compound; symmetry; theory; remark; heat of formation [eV per atom]
tetragonal RuVTa2; P4/mmm; RPA@PBEsol; doubtful: it includes the strain energy of another functional's geometry; -0.3